First-principles data

Within B3LYP-D4/C-PCM with no outer waters, aqueous [SrBr(H2O)6]⁺ (pentagonal bipyramidal, singlet) is found to have a bond length from Sr to Br of 3.031 Å, a shortest bond length from Sr to water of 2.580 Å and a longest bond length from Sr to water of 2.612 Å.